the product complex of the gas-phase reaction Ru(EtCp)2 + SiH(NH2)3 → RuH(EtCp) + Si(NH2)3(cyclo[C(CH2CH3)CHCHCHCH]), singlet; second reactant: a molecular model of a hydride on nitride; surface modeled: silicon nitride by PBE0-D3(BJ)//ωB97X-D3(BJ) (remark: not checked against measurements) → 298 K enthalpy referenced to the isolated reactants 84.9 kJ/mol
pristine Ru(0001), inhibitor layer of aniline (bound by aniline → C6H6N* + ½ H2), 1.57 nm² cell, 0.6 molecules per nm² by r2SCAN+rVV10 → mean N–Ru bond distance between adsorbate and surface 2.11 Å, mean C–Ru bond distance between adsorbate and surface 2.30 Å, average Bader partial charge of the largest surface-bound fragment of a molecule -0.60 e, Δμ per cell vs. the uninhibited surface (positive for positive end outward) 0.53 e Å
bare Cu(111) versus amorphous SiO2 with 4.1 OH per nm², initial uptake of TaCl5 after the inhibitor (dimethylamino)trimethylsilane (100 Pa; a layer with a one-molecule gap in each cell wherever it stays), precursor at 10 Pa by transition-state theory on r2SCAN+rVV10 (no better than guessing on published processes) (remark: this method missed its lab check on sticking probabilities; first steps on ideal surfaces, not a film's selectivity; one patch of a glass that a learned potential made; the slab has a lower form; this approach missed its lab check on selectivity) → log10 of the relative uptake rate on Cu(111) versus SiO2 at 250 °C 4.4
B/P co-doped amorphous silica (3 B and 2 P per 14 Si, Si28B6P4O75 supercell), one Cl2 molecule, at one cell's bottleneck, in a ring of 8 Si, 1 P and 9 O atoms, centred 2.29 Å from the nearest atom of the undisturbed glass, closest contact Cl to O 2.68 Å by transition-state theory on r2SCAN+rVV10 (remark: not checked against measurements; the glass is a bond-switching model; bonds of the glass change; a lower path may be missing; uncertain by an order of magnitude or more; a real film may be far more permeable) → log10 P at 200 °C for that cell (dilute-gas permeability P in mol/(m·s·Pa)) -37.9, log10 P at 400 °C for that cell (dilute-gas permeability P in mol/(m·s·Pa)) -31.4, log10 P at 900 °C for that cell (dilute-gas permeability P in mol/(m·s·Pa)) -24.8
a 6-atom Co cluster on bare GaN(10-10), lowest form found, unreacted with the surface by rev-vdW-DF2 (remark: the same calculation in r2SCAN+rVV10 missed its lab check) → cluster binding energy per atom vs. separated adatoms on the surface (positive = bound) 1.24 eV, adatom detachment energy (one atom, final state an isolated adatom) 1.44 eV, E_f/atom, referenced to the bulk metal 1.38 eV, E_b/n relative to isolated gas-phase atoms (positive = bound) 3.79 eV, splitting energy into 4-atom + 2-atom adsorbed clusters 1.23 eV, splitting energy into 3-atom + 3-atom adsorbed clusters 1.10 eV
reaction Si(CH3)2(NH2)(NHSiH3) + H3PO4 → Si(CH3)2(NH2)(OP(O)(OH)2) + SiH3(NH2) in aqueous solution, undissociated molecules at 1 mol/L in pure water, no explicit solvent by PBE0-D3(BJ)/SMD//B3LYP-D4 (remark: checked against only a few measurements) → reaction free energy at 25 °C -76.5 kJ/mol
bare Ir(111) surface, Al atom (in CH3Al; bonded to C, and to 3 Ir of the surface) of reacted AlHMe2 (split into CH3Al (on Ir), H (on Ir) and CH3 (on Ir)), coverage 0.98 per nm² by PBEsol ΔSCF on r2SCAN+rVV10 geometries (remark: not checked against measurements; other products may be lower) → core-level Al 2p3/2 binding-energy shift (relative to Al bonded to H and 2 C in gaseous AlHMe2, after adding the adsorbate-free surface's work function) -1.74 eV
non-crystalline In-Ga oxide of metal composition In:Ga = 1:5, Ga atom (neighbours O at 1.88, 1.93, 1.93, 1.97 and 2.10 Å; nearest metal In at 3.11 Å; 7.08 Å from the defect) at an O vacancy holding one H (charge 0; as H on metal; the missing O was bonded to 3 Ga; nearest metals Ga at 1.8 Å, Ga at 1.8 Å, Ga at 2.4 Å, Ga at 3.4 Å and Ga at 3.5 Å) by r2SCAN (remark: a learned potential made the glass; this form is never the stable one in HSE06) → s contribution to the local spin moment in the PAW sphere 0.002 electrons, spin-up minus spin-down p occupancy of the atom's PAW sphere 0.001 electrons, n_d↑ − n_d↓ in the atom's PAW sphere 0.001 electrons